Calculated properties

Crystal	Symmetry	System	Method	Remark	¹¹⁵In nuclear quadrupole coupling constant [MHz]	Voronoi atomic spin population ρ [electrons]
bixbyite In2O3	Ia-3	N on O's site next to interstitial F, charge -1, spin 1/2, about C1 symmetry, nucleus: In with 1 N at 2.13 Å and 5 O at 2.18 to 2.23 Å, 2.13 Å from the atom with the most spin	PBEsol on HSE06 geometries	a lower, rearranged state exists	-195	-0.006